{"formula": "V2WMoS8", "sg": "P-6m2", "case": "+1.5% biaxial strain in the (0001) plane, other dimensions held", "xc": "RPBE", "calculated energy band gap [eV]": 0.0}
{"formula": "orthorhombic Co2NiSi6", "sg": "#71", "case": "uniaxial strain ∥ [001]: +0.5%", "xc": "DFT-PBEsol", "distance from nickel to the furthest atom in its first coordination sphere [Å]": 2.334, "average Poisson strain [%]": -0.146}
{"formula": "trigonal NiCuIn3", "sg": "#156", "case": "uniaxial strain ∥ [1-100]: -1%", "xc": "DFT-PBEsol", "mean atomic volume [Å³ per atom]": 18}
{"formula": "tetragonal Cs2SnBrI5", "sg": "#107", "xc": "PET-OMAD-S (machine-learned potential)", "mean atomic volume [Å³ per atom]": 42}